amorphous HfO₂ film surface with an areal OH density of 6.7/nm², trimethylgallium adsorbed on a full inhibitor layer of butanethiol (bound by BuSH + OH* → C4H9S* + H2O; 3.3 per nm²), 1.19 nm² cell by transition-state theory on optB88-vdW//r2SCAN+rVV10 (remark: not checked against measurements; one patch of a glass that a learned potential made; with estimated vibrations) -> molecular desorption activation energy from the local Arrhenius slope at 250 °C 1.01 eV, log10 k_des (k_des in s⁻¹) for desorption of the intact molecule at 150 °C 7.9, log10 k_des (k_des in s⁻¹) for desorption of the intact molecule at 250 °C 10.2, log10 k_des (k_des in s⁻¹) for desorption of the intact molecule at 350 °C 11.8
amorphous SiO₂ with a surface F density of 4.1 nm⁻², bis(cyclopentadienyl)ruthenium adsorbed, 1.45 nm² cell by transition-state theory on HSE06-D3(BJ)//r2SCAN+rVV10 (remark: not checked against measurements; one patch of a glass that a learned potential made; the slab has a lower form) -> molecular desorption activation energy from the local Arrhenius slope at 250 °C 0.61 eV, log10 k_des (k_des in s⁻¹) for desorption of the intact molecule at 150 °C 8.9, log10 k_des (k_des in s⁻¹) for desorption of the intact molecule at 250 °C 10.3, log10 k_des (k_des in s⁻¹) for desorption of the intact molecule at 350 °C 11.2, log10 k_des (k_des in s⁻¹) for desorption of the intact molecule at 450 °C 11.9
bare W(110) slab, pentakis(dimethylamido)tantalum adsorbed on a full inhibitor layer of aniline (bound by aniline → C6H6N* + ½ H2; 2.7 per nm²), 1.48 nm² cell by transition-state theory on r2SCAN+rVV10 (remark: not checked against measurements; with estimated vibrations) -> molecular desorption activation energy from the local Arrhenius slope at 250 °C 0.91 eV, log10 A (s⁻¹), molecular desorption, 250 °C 19.6, log10 k_des (k_des in s⁻¹) for desorption of the intact molecule at 150 °C 8.7, log10 k_des (k_des in s⁻¹) for desorption of the intact molecule at 250 °C 10.8, log10 k_des (k_des in s⁻¹) for desorption of the intact molecule at 350 °C 12.2
bare Ru(0001) slab, bis(ethylcyclopentadienyl)ruthenium adsorbed on a full inhibitor layer of (tert-butyl)(dimethylamino)dimethylsilane (bound by SiMe2(tBu)(NMe2) → SiC8H20N* + ½ H2; 1.9 per nm²), less one molecule per cell,, 1.57 nm² cell by transition-state theory on optB88-vdW//r2SCAN+rVV10 (remark: not checked against measurements; the inhibitors move aside, over an unknown barrier; with estimated vibrations) -> molecular desorption activation energy from the local Arrhenius slope at 250 °C 1.78 eV, log10 k_des (k_des in s⁻¹) for desorption of the intact molecule at 150 °C -2.7, log10 k_des (k_des in s⁻¹) for desorption of the intact molecule at 250 °C 1.4, log10 k_des (k_des in s⁻¹) for desorption of the intact molecule at 350 °C 4.1